Simulation summary

Formula, Space group, Case, Functional, Remark, Formation energy [eV per atom]
Co2AgSn4 intermetallic, "R-3m, rhombohedral", -, HSE06, doubtful: it includes the strain energy of another functional's geometry, 0.15
HfVO4, Pmmm, -, PBEsol, -, -2.85
MgRuIrGe (magnesium ruthenium iridium germanide), "F-43m, cubic", -, LDA, doubtful: it includes the strain energy of another functional's geometry, -0.28
Ta4WC5 (tantalum tungsten carbide), "I4/mmm, tetragonal", -, MACE-MPA-0 (machine-learned potential), -, -0.48
Cs3GaF6, R-3, -, optPBE-vdW, doubtful: it includes the strain energy of another functional's geometry, -2.97
Ba4Hg2AsP3, "P1, triclinic", -, SevenNet-0 (machine-learned potential), doubtful: it relaxed to a cell whose proportions differ from the given one's by over 8%, -0.85
Ge3Se2O4, "P1, triclinic", -, PBEsol, -, -1.08
SrIr2Si2 (strontium iridium silicide), "I4/mmm, tetragonal", -, HSE06, doubtful: it includes the strain energy of another functional's geometry, -0.99
Cu2Sb2Se5, "C2/m, monoclinic", "two-dimensional crystal, 1 layer", r2SCAN, doubtful: it includes the strain energy of another functional's geometry, -0.15
YRhIn intermetallic, "P-62m, hexagonal", -, PBEsol, -, -0.76
Ag4ZnCdAl2Te8, "C2, monoclinic", -, HSE06, doubtful: it includes the strain energy of another functional's geometry, -0.36
Ge8SSe7, "Pm, monoclinic", -, r²SCAN+rVV10, -, -0.22
Fe3Co2Pt4Ni, Pmm2, -, PBEsol, -, -0.11
NiAu2In intermetallic, "I4/mmm, tetragonal", -, LDA, doubtful: it includes the strain energy of another functional's geometry, -0.03
InGaAl4SbAs5, "Cm, monoclinic", -, PET-OMAD-S (machine-learned potential), -, -0.29
Nb2SbO7F, "Cmmm, orthorhombic", -, r2SCAN, -, -2.59
BaPtZn3 intermetallic, "I4mm, tetragonal", -, SG4, doubtful: it includes the strain energy of another functional's geometry, -0.35
CoCuInBi intermetallic, "Pmc21, orthorhombic", -, PET-OMat-S (machine-learned potential), -, 0.20
MgLa3Al, Cmcm, -, TM, doubtful: it includes the strain energy of another functional's geometry, -0.18
Hf4Pt4AlInSb2, I-4, -, r2SCAN, -, -1.10
BaMgAg intermetallic, "P4/nmm, tetragonal", -, HSE06, doubtful: it includes the strain energy of another functional's geometry, -0.19
Co5Ni4Ag3 intermetallic, "Cm, monoclinic", -, MACE-MPA-0 (machine-learned potential), -, 0.22
Zn2SiF8, "C2/m, monoclinic", -, AM05, doubtful: it includes the strain energy of another functional's geometry, -2.61
Ta4NbV2 intermetallic, "P21/m, monoclinic", -, PBEsol, -, 0.04